Simulation summary

We ran r²SCAN on B2 HgLa and found that its density of states within about 0.2 eV of the Fermi level is 1.351 states/eV per atom, its mean Fermi velocity is 3.241 10⁵ m/s, its shear modulus (Hill average) is 15.44 GPa, its Young's modulus (Hill average) is 42.36 GPa, its elastic constant C11 is 65.40 GPa and its elastic constant C12 is 49.90 GPa.
When Ge3LaRh [I4mm] is calculated with r²SCAN, the density of states within about 0.2 eV of the Fermi level is 0.313 states/eV per atom.
We ran rev-vdW-DF2 on Cu2Bi2PNCl2 [R3m] (at 1.5 GPa) and found that its density of states within about 0.2 eV of the Fermi level is 0.655 states/eV per atom.
When infinite-layer CuO2Sr [P4/mmm] is calculated with GGA-PBEsol, the density of states within about 0.2 eV of the Fermi level is 0.179 states/eV per atom, the mean Fermi velocity is 6.729 10⁵ m/s, the shear modulus (Hill average) is 69.99 GPa, the Young's modulus (Hill average) is 176.4 GPa, the elastic constant C11 is 264.0 GPa and the elastic constant C12 is 131.5 GPa.
We ran GGA-PBE on W3RuN4 [P3m1] and found that its density of states within about 0.2 eV of the Fermi level is 0.637 states/eV per atom.
We ran rVV10 on Cu3GeO4 [Cm] and found that its density of states within about 0.2 eV of the Fermi level is 0.691 states/eV per atom, its spin polarisation near the Fermi level is -4.25 % and its largest spin moment on one atom is 0.395 μB.
When CaAu2Si2 [I4/mmm] (at 6 GPa) is calculated with GGA-PBE, the density of states within about 0.2 eV of the Fermi level is 0.263 states/eV per atom.
When Sc2AgGeN4 [P-6m2] is calculated with GGA-PBE (remark: doubtful), the density of states within about 0.2 eV of the Fermi level is 0.218 states/eV per atom.
When NbS4W [Cm] (+2.4% biaxial strain in the (100) plane) is calculated with GFN1-xTB (tight binding), the density of states within about 0.2 eV of the Fermi level is 0.834 states/eV per atom and the mean in-plane stress, positive in tension is 3.936 GPa.
We ran GGA-PBEsol on Ge2TaTi [Pmm2] (+1.2% biaxial strain in the (001) plane) and found that its density of states within about 0.2 eV of the Fermi level is 0.452 states/eV per atom, its mean Fermi velocity is 6.111 10⁵ m/s, its energy relative to the unstrained cell is 2.962 meV/atom and its mean in-plane stress, positive in tension is 2.664 GPa.
We ran r²SCAN on PtGe3Se3Te [P4/mmm] (remark: doubtful) and found that its density of states within about 0.2 eV of the Fermi level is 0.222 states/eV per atom.
We ran rSCAN on MoS4Zr [P-6m2] (+1.6% uniaxial strain along [0001]) (remark: doubtful) and found that its density of states within about 0.2 eV of the Fermi level is 0.135 states/eV per atom.
When AuInSe2 [P3m1] is calculated with AM05, the density of states within about 0.2 eV of the Fermi level is 0.174 states/eV per atom.
We ran r²SCAN on Cu3Au-type MnPt3 and found that its density of states within about 0.2 eV of the Fermi level is 0.716 states/eV per atom, its mean Fermi velocity is 4.743 10⁵ m/s, its spin polarisation near the Fermi level is 20.93 % and its largest spin moment on one atom is 4.044 μB. When it is measured, the ordered moment is 3.6 μB (Cu3Au type, for Mn, 77 K, atomically ordered).
When CN2NbTa2 [Pm] is calculated with GGA-PBEsol, the density of states within about 0.2 eV of the Fermi level is 0.224 states/eV per atom.
When Nb2Se5 [I4/mmm] (at 1 GPa) is calculated with GGA-PBE, the density of states within about 0.2 eV of the Fermi level is 0.528 states/eV per atom.
We ran GGA-PBE on NiSe [P4_2/mmc] and found that its density of states within about 0.2 eV of the Fermi level is 0.358 states/eV per atom and its mean Fermi velocity is 2.518 10⁵ m/s.
When Ag2CaHfSn4 [P4/mmm] (-1.5% uniaxial strain along [110], other dimensions held) is calculated with r²SCAN, the density of states within about 0.2 eV of the Fermi level is 0.375 states/eV per atom.
We ran GGA-PBEsol on Fe2GePd4Si [P4/mmm] (remark: not the ground state) and found that its density of states within about 0.2 eV of the Fermi level is 0.978 states/eV per atom, its spin polarisation near the Fermi level is -64.61 % and its largest spin moment on one atom is 2.637 μB.
We ran GGA-PBE on Ga5PAs2Sb2 [R3m] (at 6 GPa) (remark: doubtful) and found that its density of states within about 0.2 eV of the Fermi level is 0.023 states/eV per atom.
We ran optB86b-vdW on AlCu [Pm-3m] (at 2 GPa) and found that its density of states within about 0.2 eV of the Fermi level is 0.325 states/eV per atom.
We ran PBE+D3(BJ) on Cu6InSn [P4/mmm] and found that its density of states within about 0.2 eV of the Fermi level is 0.292 states/eV per atom.
We ran GGA-PBEsol on C3Hf2Zr [I4/mmm] (on the lattice of Hf2TaC3) and found that its density of states within about 0.2 eV of the Fermi level is 0.134 states/eV per atom.
When AuBi4PdSb4 [C222] is calculated with LAK, the density of states within about 0.2 eV of the Fermi level is 0.501 states/eV per atom.